Calculated properties

According to r2SCAN, Ti substituting for Sc at the coincidence interface of Al3Sc(111) with Ti(0001) (one solute atom per 0.87 nm², matched at 1:4 surface cells, rotated by 0°, Ti strained by -1.6% and -1.6%) (remark: this method missed its lab check; an idealized interface, with no sites tried inside the Ti; the conductor would break within itself first) has a ΔW_sep per solute atom (Rice-Wang), solute on the Ti fracture surface, negative for embrittlement of 3.32 eV and a solute-induced change in work of separation, with the solute on the Ti side after fracture of 0.61 J/m2.

According to HSE06 on r2SCAN geometries, an O atom (bonded to 3 In and 1 Ga; 2.69 Å from the defect) at interstitial H (charge -1; as a hydroxyl; nearest metals In at 2.5 Å, Ga at 2.7 Å, In at 2.8 Å, In at 2.8 Å and In at 3.1 Å) in amorphous In-Ga-O with In:Ga = 3:1 (remark: such values missed their lab check; a learned potential made the glass; metals trap two of the electrons, and in HSE06 such forms are almost never as stable as charge +1) has a NQCC C_Q for ¹⁷O of 2.78 MHz.

According to rev-vdW-DF2//r2SCAN+rVV10, MoCl5 adsorbed on bare rutile SnO2(110) (coverage 0.78 per nm², intact) (remark: not checked against measurements; the gap nearly closes, so it's sensitive to the cell and method; depends on the slab's thickness; at best metastable, as a reacted form is lower in r2SCAN+rVV10) has an adsorbate binding energy Eb (more negative = stronger binding) of -1.88 eV.

At the r2SCAN level, Cu_Zn in wurtzite ZnO (μ_tot(q = +1) = 2 μB, μ_tot(q = 0) = 1 μB) (remark: from an extrapolated curve; such values missed their lab check) shows a reorganisation energy λ for q = +1, starting at the q = 0 equilibrium geometry of 0.36 eV and a Huang–Rhys factor in charge state +1, starting from the geometry of charge state 0 of 8.8.